Calculated properties

Formula, Space group, System, Theory, Result
IrNi13O14, R-3, -, r2SCAN+U, ρ 7.50 g/cm3; DOS at E_F 0.161 per eV per atom
Cu5F2Li2Na3O6, P2_1/m, -, r²SCAN, shear modulus of elasticity 29 GPa; modulus of elasticity 73 GPa
As3Hf3K2P4Pd9(100), P2_1/m, -, r2SCAN+rVV10, workfunction 3.9 eV
MnFe2B, Pnma, (110) surface, r²SCAN, γ_surf 2.5 J/m^2
Hf8N, P2/m, (10-1) surface, r²SCAN, γ_surf 2.0 J/m^2
Mg10Sb2Te7(010), Imm2, -, r2SCAN+rVV10, γ_surf 0.4 J/m^2
AlCd2LiMg2Te6, C222, -, HSE06+D3, V/N 31 Å^3/atom
Ba7SnV16O40(SeO3)8, Pm, -, HSE06, calculated bandgap 2.3 eV